Computed values

## amorphous InGaO_x (In/Ga = 1/5), Ga atom (bonded to 4 O; 3.24 Å from the defect) at interstitial H (charge +1; as a hydroxyl; nearest metals Ga at 2.4 Å, Ga at 2.6 Å, Ga at 2.9 Å, Ga at 2.9 Å and In at 3.1 Å)
DFT (r2SCAN) results
remark: not checked against measurements; a learned potential made the glass; includes a lasting rearrangement of the glass; without the cell's charged background, about 0.2 eV higher per unit of positive charge; with the core hole its sign may differ
initial-state Ga 1s core-level binding energy shift relative to the Ga average in the defect-free film: -0.31 eV
initial-state chemical shift of the Ga 1s XPS binding energy from the same atom's defect-free value: 0.01 eV

## a-In–Ga–Zn–O with cation ratio In:Ga:Zn = 1:3:6, Ga atom (bonded to 4 O; 3.42 Å from the defect) at an O vacancy holding one H (charge +1; as H on metal; the missing O was bonded to 1 Ga and 3 Zn; nearest metals Ga at 1.8 Å, Zn at 2.0 Å, Zn at 2.3 Å, Zn at 2.8 Å and Ga at 3.4 Å)
DFT (r2SCAN) results
remark: not checked against measurements; a learned potential made the glass; without the cell's charged background, about 0.2 eV higher per unit of positive charge; with the core hole its sign may differ
initial-state Ga 1s core-level binding energy shift relative to the Ga average in the defect-free film: 0.08 eV
initial-state chemical shift of the Ga 1s XPS binding energy from the same atom's defect-free value: 0.15 eV

## amorphous GaZnO_x (Ga/Zn = 2/1), Ga atom (bonded to 4 O; 3.03 Å from the defect) at interstitial H (charge +1; as a hydroxyl; nearest metals Ga at 2.4 Å, Zn at 2.5 Å, Ga at 2.6 Å, Ga at 3.0 Å and Ga at 3.1 Å)
DFT (r2SCAN) results
remark: not checked against measurements; a learned potential made the glass; without the cell's charged background, about 0.2 eV higher per unit of positive charge; with the core hole its sign may differ
initial-state Ga 1s core-level binding energy shift relative to the Ga average in the defect-free film: 0.16 eV
initial-state chemical shift of the Ga 1s XPS binding energy from the same atom's defect-free value: 0.26 eV

## Ga2O3 in the amorphous phase, Ga atom (bonded to 5 O; to 4 O without the defect; 2.48 Å from the defect) at interstitial H (charge +1; as a hydroxyl; nearest metals Ga at 2.4 Å, Ga at 2.5 Å, Ga at 2.8 Å, Ga at 3.0 Å and Ga at 3.1 Å)
DFT (r2SCAN) results
remark: not checked against measurements; a learned potential made the glass; includes a lasting rearrangement of the glass; without the cell's charged background, about 0.2 eV higher per unit of positive charge; with the core hole its sign may differ
initial-state Ga 1s core-level binding energy shift relative to the Ga average in the defect-free film: 0.29 eV
initial-state chemical shift of the Ga 1s XPS binding energy from the same atom's defect-free value: 0.15 eV

## amorphous GaZnO_x (Ga/Zn = 5/1), Ga atom (with a share of the trapped electrons; neighbours O at 1.89, 1.94 and 2.00 Å; nearest metal Ga at 2.41 Å; 2.54 Å from the defect) at interstitial H (charge -1; as a hydroxyl; nearest metals Zn at 2.5 Å, Ga at 2.5 Å, Ga at 2.6 Å, Ga at 2.6 Å and Ga at 2.8 Å)
DFT (r2SCAN) results
remark: not checked against measurements; a learned potential made the glass; metals trap two of the electrons; without the cell's charged background, about 0.2 eV higher per unit of positive charge; with the core hole its sign may differ
initial-state Ga 1s core-level binding energy shift relative to the Ga average in the defect-free film: 0.31 eV
initial-state chemical shift of the Ga 1s XPS binding energy from the same atom's defect-free value: 0.23 eV

## a-In–Ga–Zn–O with cation ratio In:Ga:Zn = 1:2:1, Ga atom (bonded to 4 O; 3.18 Å from the defect) at an O vacancy with two H 2.2 and 4.7 Å away (charge +2; as one H on metal and a hydroxyl; the missing O was bonded to 2 In, 1 Ga and 1 Zn; the metals nearest to the vacant site are Zn at 2.0 Å, Ga at 2.1 Å, In at 2.5 Å, In at 2.9 Å and Ga at 3.2 Å)
DFT (r2SCAN) results
remark: not checked against measurements; a learned potential made the glass; without the cell's charged background, about 0.2 eV higher per unit of positive charge; with the core hole its sign may differ
initial-state Ga 1s core-level binding energy shift relative to the Ga average in the defect-free film: 0.31 eV
initial-state chemical shift of the Ga 1s XPS binding energy from the same atom's defect-free value: 0.06 eV

## amorphous InGaO_x (In/Ga = 1/2), Ga atom (neighbours O at 1.87, 1.92, 1.98 and 2.13 Å; H at 1.63 Å; nearest metal Ga at 3.11 Å; 1.63 Å from the defect) at interstitial H (charge -1; as H on metal; nearest metals Ga at 1.6 Å, Ga at 2.0 Å, Ga at 2.9 Å, Ga at 3.0 Å and In at 3.1 Å)
DFT (r2SCAN) results
remark: not checked against measurements; a learned potential made the glass; usually not the lowest form at this charge; without the cell's charged background, about 0.2 eV higher per unit of positive charge; with the core hole its sign may differ
initial-state Ga 1s core-level binding energy shift relative to the Ga average in the defect-free film: -0.27 eV
initial-state chemical shift of the Ga 1s XPS binding energy from the same atom's defect-free value: -0.46 eV